Calculated properties

Within r²SCAN+rVV10, Rb2LaPaSe4 (space group P2/m, monoclinic) is found to have a lanthanum 5d density of states at the Fermi energy per eV per lanthanum atom of 0.34, a lanthanum 4f density of states at the Fermi energy per eV per lanthanum atom of 0.053, a protactinium 6d density of states at the Fermi energy per eV per protactinium atom of 0.75, a protactinium 5f density of states at the Fermi energy per eV per protactinium atom of 1.61 and a selenium 4p density of states at the Fermi energy per eV per selenium atom of 0.037. Within r²SCAN, BaAuGa (space group P63/mmc) is found to have a barium 5d density of states at the Fermi energy per eV per barium atom of 0.42, a gold 5d density of states at the Fermi energy per eV per gold atom of 0.079, a gallium 4s density of states at the Fermi energy per eV per gallium atom of 0.036 and a gallium 4p density of states at the Fermi energy per eV per gallium atom of 0.81. PdAsS (space group Pbcn, orthorhombic) was studied in r²SCAN+rVV10, where its m_h* (DOS) equals 4.2 m0, its effective density of states in the valence band at 300 K equals 2.1e+20 per cm³ and its valence-band separation E_v1 − E_v2 equals 0.00 eV. CoIrGaAl (space group F-43m, cubic) was studied in r²SCAN, where its DOS at the Fermi level (SOC included) equals 0.24 per eV per atom.